We ran LAK on r2SCAN+rVV10 geometries on 2H-MoS2 (P63/mmc) with P on 6.25% of the S sites (2.3×10²¹ cm⁻³) (bulk layered crystal, periodic array of neutral dopants, at the undoped r2SCAN+rVV10 lattice, no spin-orbit coupling) (remark: the same calculation in HSE06 missed its lab check) and found that its calculated shift in bandgap energy from the undoped to the doped crystal (host-like band edges) is -0.260 eV. We ran HSE06 on r2SCAN geometries on Nb-substituted ZnO (P63mc, Zn-site dopant fraction 6.25%, dopant concentration 2.6×10²¹ cm⁻³) (neutral dopants in a periodic supercell, undoped r2SCAN lattice parameters, without SOC) (remark: this method missed its lab check) and found that its calculated shift in bandgap energy from the undoped to the doped crystal (host-like band edges) is -0.232 eV.